Q: What does rev-vdW-DF2 give for MoO(N(CH3)2) adsorbed on Mo(321)?
A: The shortest Mo(adsorbate)–Mo(surface) bond length is 2.49 angstrom, the shortest adsorbate-to-substrate N–Mo bond distance is 2.21 angstrom, the shortest adsorbate-to-substrate O–Mo bond distance is 2.02 angstrom, the internal Mo-N bond length of the adsorbate is 2.10 angstrom, the d$_{max}$(C-N) within the adsorbate is 1.48 angstrom and the internal Mo-O bond length of the adsorbate is 1.99 angstrom.

Task: estimate the rev-vdW-DF2 result for Mo((CH3)3CN)2(N(CH3)2) adsorbed on Mo/N-terminated β-Mo2N(001) (remark: the program warned about an electronic state).
Answer: shortest Mo(adsorbate)–Mo(surface) bond length 2.68 angstrom, shortest adsorbate-to-substrate N–Mo bond distance 2.04 angstrom, longest C-C bond length in the adsorbate 1.54 angstrom, d$_{max}$(Mo-N) within the adsorbate 2.15 angstrom and d$_{max}$(C-N) within the adsorbate 1.47 angstrom